Computed values

- rhombohedral Sc2PbZrO6 (R3, rhombohedral), Hf atom occupying a Sc lattice site (HfSc) (site 2 of 2), 1-in-8 replacement: AM05 (remark: doubtful) net spin moment of the cell 0.407 μB, largest spin moment on one atom 0.013 μB
- In2Ga3N5 (Imm2), neutral Ga vacancy (site 2 of 2), 30-atom cell: optPBE-vdW net spin moment of the cell 2.999 μB, largest spin moment on one atom 0.508 μB
- hexagonal MoCo5 (P-62m, hexagonal), Pt atom occupying a Co lattice site (PtCo) (next to 9 Co and 3 Mo), 1-in-30 replacement: GGA-PBEsol (remark: doubtful: two programs disagree under PBEsol) net spin moment of the cell 22.63 μB
- rhombohedral YSc4N5 (R-3m, rhombohedral), C atom occupying a N lattice site (CN) (site 1 of 3), 1-in-15 replacement: GGA-PBEsol (remark: doubtful: the moment doesn't fit the electron count, so bands are partly filled on this k-mesh) net spin moment of the cell 0.684 μB, largest spin moment on one atom 0.259 μB
- rhombohedral KScSeTe (R3m, rhombohedral), neutral Te vacancy (VTe), calculated in a cell of 28 atoms: GGA-PBEsol (remark: doubtful: the moment doesn't fit the electron count, so bands are partly filled on this k-mesh) net spin moment of the cell 1.171 μB, largest spin moment on one atom 0.114 μB
- triclinic MgMnVP2O8F2 (P-1, triclinic), neutral P vacancy (Vac_P), calculated in a cell of 30 atoms: GGA-PBEsol net spin moment of the cell 7 μB
- rhombohedral CsRb2BiF6 (R3, rhombohedral), neutral F vacancy (VF) (site 1 of 2), calculated in a cell of 40 atoms: GGA-PBEsol net spin moment of the cell 1 μB, largest spin moment on one atom 0.168 μB
- orthorhombic AsOF (Pna2_1, orthorhombic), Sn atom occupying an As lattice site (SnAs), 1-in-8 replacement: r2SCAN+D3(BJ) net spin moment of the cell 1 μB, largest spin moment on one atom 0.154 μB
- ε-InSe, Zr atom occupying an In lattice site (ZrIn) (site 1 of 2), 1-in-16 replacement: r2SCAN+rVV10 (remark: doubtful: the moment doesn't fit the electron count, so bands are partly filled on this k-mesh) net spin moment of the cell 0.778 μB, largest spin moment on one atom 0.353 μB
- Ba2IrO4 (P4/mmm), N substituting for O, 1 in 16: r²SCAN (remark: not the ground state) net spin moment of the cell 9 μB, largest spin moment on one atom 1.346 μB
- CuMoO4-III (P-1), Co substituting for Mo, 1 in 4: r2SCAN+rVV10 (remark: not the ground state; doubtful: the run may have ended in a false, metastable or unconverged electronic or spin state) net spin moment of the cell 7 μB, largest spin moment on one atom 1.272 μB
- ScGa2AlN4 (P-4m2), neutral Sc vacancy, 32-atom cell: GGA-PBEsol net spin moment of the cell 0.983 μB, largest spin moment on one atom 0.161 μB